DFT results

We ran r²SCAN on O interstitial in low-density amorphous InGaZnO$_4$ (4.75 g/cm³) (charge 0, as a peroxide ion, with O bonded to Zn at 1.96 Å, Ga at 2.13 Å, and O bonded to Zn at 2.02 Å, In at 2.16 Å) (remark: a learned potential made the glass) and found that its r(O–O) is 1.484 angstrom, its highest local vibrational mode frequency of the defect (harmonic, frozen host) is 877 1/cm and its avg. Bader charge per atom of that O is -0.70 e.
We ran PBEsol on HSE06 geometries on a W interstitial defect (W$_{\mathrm{i}}$) in α-Al$_2$O$_3$ (charge +1, spin 1/2, about Ci symmetry, nucleus: Al with 6 O at 1.83 to 1.98 Å, 3.69 Å from the atom with the most spin, mean of 2 alike) (remark: the isotropic part lacks core polarization) and found that its isotropic ²⁷Al HFCC is 4.85 MHz and its axial hyperfine coupling constant b of ²⁷Al with A∥ = a + 2b is 0.58 MHz.
We ran r2SCAN+rVV10 on the reaction CH3O3S* + H2O → MeSO3H + OH* at a full inhibitor layer of methanesulfonic acid (bound by MeSO3H → CH3SO3* + ½ H2; 5.4 per nm²) on bare Cu(111) (1.48 nm² cell) (remark: other bonds change too) and found that its d$_{TS}$(H–O) of the bond formed in the reaction is 0.98 angstrom, its d$_{TS}$(O–H) of the bond cleaved in the reaction is 1.88 angstrom, its shorter of the two scissile oxygen–copper bond distances at the transition state is 2.23 angstrom, its longer of the two scissile O–Cu bond lengths in the TS geometry is 3.48 angstrom, its lower bound on the magnitude of the imaginary vibrational frequency at the transition state is 47 1/cm and its ZPE correction to the transition-state energy, relative to the separated reactants is 0.07 eV.
We ran rev-vdW-DF2 on r2SCAN+rVV10 geometries on one Xe atom in low-density SiO$_2$ glass (bottleneck geometry for a single cell: centre to nearest atom of the empty glass 2.69 Å, ring composition 9 Si and 9 O, shortest guest–glass separation Xe···O 3.06 Å) (remark: not checked against measurements; the glass is a bond-switching model; the top is approximate, as no saddle converged) and found that its percolation barrier for permeation through the glass, measured from the free gas is 0.33 eV and its diffusion energy barrier ΔE$_{diff}$ (top of the easiest pathway through the glass, with the lowest-energy site as zero) is 0.66 eV.
We ran non-spin-polarized r2SCAN+rVV10//rev-vdW-DF2 on the reaction SiH2CH3* → CH3* + SiH2* on Ru(0001) (remark: the same calculation in rev-vdW-DF2 missed its lab check; these minima needn't be the lowest) and found that its E$_{TS}$ − E$_{min}$, with min the local minimum just before the transition state is 0.245 eV and its reverse reaction barrier, E$_b$,rev, from the minimum reached by downhill relaxation from the TS to the product side is 0.420 eV.
We ran r2SCAN+rVV10 on Mo(NtBu)2(NMe2)2 adsorbed on amorphous HfO2 with 6.7 OH per nm² (intact molecule, surface coverage 0.42 nm^-2) (remark: one small patch, and a learned potential made the glass; at best metastable, as a reacted form is lower in r2SCAN+rVV10) and found that its shortest bond from adsorbate N to surface Hf is 2.47 angstrom, its shortest bond from adsorbate Mo to surface O is 2.32 angstrom, its largest Mo-N bond length change, adsorbed minus free molecule is 0.148 angstrom, its largest C-N bond length change, adsorbed minus free molecule is 0.032 angstrom and its largest C-H bond length change, adsorbed minus free molecule is -0.013 angstrom.
When the reaction IiPr → C9H15N2* + H* (by C-H scission; IiPr = 1,3-diisopropylimidazol-2-ylidene) on Mo(110) (clean surface) (lateral cell area: 1.12 nm²) is calculated with r2SCAN+rVV10 (remark: this method missed its lab check on barriers), the ΔE‡ (from the adsorbed state) is 0.76 eV and the ΔE‡ relative to the separated reactants is -3.10 eV.
We ran r²SCAN on RuYSi [Pnma] (relaxed using the r2SCAN functional, b the shortest axis and c the longest) and found that its (ρ₀λ)_a, constant mean free path is 30.5 ×10⁻¹⁶ Ω m², its ρλ along the b axis at constant λ is 11.6 ×10⁻¹⁶ Ω m², its product of bulk resistivity and electron mean free path for current along c, with constant mean free path is 16.7 ×10⁻¹⁶ Ω m² and its constant-mean-free-path ρλ (harmonic mean over the three principal axes) is 16.8 ×10⁻¹⁶ Ω m².